First-principles data

| Compound | Space group | Method | Compression modulus [GPa] |
|---|---|---|---|
| FeV7B8 | Pmm2, #25 | DFT (r2SCAN) | 278 |
| Sc2Ac3AsS6 | Cmc2_1, #36 | r2SCAN+rVV10 | 66 |
| AgCa3Si3 | C2/m, #12 | DFT (r2SCAN) | 60 |
| NbHf5Si10As2 | P2_1/m, #11 | DFT (r2SCAN) | 141 |
| Mo2ThO8 | P2_1/c, #14 | DFT (r2SCAN) | 41 |
| Ta5C3N | Cm, #8 | DFT (r2SCAN) | 305 |
| BeSiAs2 | P-4m2, #115 | DFT (r2SCAN) | 85 |
| Ta8RbC4Se8 | P3m1, #156 | DFT (r2SCAN) | 46 |
| Al4NiRb2Si2 | I4/mmm, #139 | r2SCAN+rVV10 | 32 |
| TlAl3B4O12 | R32, #155 | r2SCAN+rVV10 | 206 |
| TmI3 | Cmcm | r2SCAN+rVV10 | 14 |
| BiAgO3 | Pn-3, #201 | DFT (r2SCAN) | 70 |